Calculated properties

Sc2TiN3 (I4/mmm) by isotropic Eliashberg theory in PBEsol -> superconducting transition temperature from isotropic Eliashberg theory 0.6 K
NiMg₂Sc (Cmcm) by r2SCAN -> density 3.33 g/cc, formation energy with respect to competing phases 66 meV atom⁻¹, cohesive energy per atom 3.20 eV/atom, density of states at the Fermi level 0.69 per eV per atom
Bi₂TeS₂ (R3m) by HSE06 -> calculated band gap Eg 1.16 eV
Ag₃Pd₆Te (P2/m), temperature: 300 by Boltzmann equation in r2SCAN (remark: without scattering by electrons; metallic, and in good metals electrons carry most of the heat; the lattice part leaves out scattering by electrons, so may be too high) -> direction-averaged lattice contribution to the thermal conductivity at 300 K from Boltzmann transport theory at the r2SCAN level 1.40 W/m·K, smallest principal value of the lattice thermal conductivity tensor at 300 K from the Boltzmann transport equation with r²SCAN 1.26 W/m·K, max-to-min anisotropy ratio of the phonon thermal conductivity at 300 K from r²SCAN BTE calculations 1.18
InZn₂AgS₄ (I4̄2m) by phonons at Γ and the response to a field (r2SCAN) -> relative permittivity εr (static, AMSET input) 9.1, effective polar optical phonon energy 38 meV
half-Heusler RuTaSb by r2SCAN, quasi-harmonic to first order -> average linear CTE at 300 K (r2SCAN) 5.7 ppm/°C, average linear thermal expansion coefficient from 300 to 1000 K calculated with r2SCAN 6.0 ppm/°C, r2SCAN Grüneisen parameter γ at 300 K 1.63, r2SCAN thermal pressure coefficient at 300 K 3.27 MPa/K
MgGa2Te4 (I-4) by r2SCAN+rVV10 -> r2SCAN phonon thermal conductivity in the a direction at 300 K from Boltzmann transport theory 3.66 W/m·K, component of the lattice thermal conductivity tensor along b at 300 K (DFT-r2SCAN, BTE) 3.66 W/m·K, κL along c at 300 K (r2SCAN-BTE) 5.02 W/m·K, phonon mean free path at 50% cumulative lattice thermal conductivity at 300 K (BTE, r2SCAN) 77.4 nm, average lattice thermal conductivity κL at 300 K without isotope scattering (Boltzmann transport equation, r2SCAN) 4.20 W/m·K, proportion of heat-carrying phonon scattering due to four-phonon interactions in an r2SCAN BTE calculation at 300 K 9.0 %
Os₂NiSr₃O₉ (P3̄m1) by r2SCAN -> density 7.65 g/cc, formation energy with respect to competing phases -35 meV atom⁻¹, cohesive energy per atom 5.52 eV/atom
AlMoZr (Amm2) by r2SCAN, from the Fermi surface -> average plasma frequency 2.30 eV
Ni₃Fe₇ (P4/mmm) by r2SCAN -> heat of formation -0.04 eV/atom
Ga₄CdO₇ (C2/c) by HSE06 -> V/N 13.3 Å^3/atom
Ti8Al4CN3 (P-3m1) by r2SCAN -> width of the photon-energy range with indefinite permittivity 0.00 eV, CIE 1976 a,b chroma 4, CIELAB lightness 74, a* -3, CIELAB yellow-blue coordinate b* -3, plasma energy (minimum over polarisation directions) 2.20 eV
Ca2Hf7O16 (R-3) by HSE06 -> magnetic moment 0.00 Bohr magnetons per atom
SnAg₆Mg (P4/mmm), (100) slab by r2SCAN -> γ_surf 0.86 J/m²
MnCoGa2 (P4/mmm), (110) surface by r2SCAN -> work function 4.64 eV
NbTi₄C₄ (C2/m) by phonons alone in PBEsol, at 300 K -> electronic mean free path ℓ at T = 300 K 10.8 nm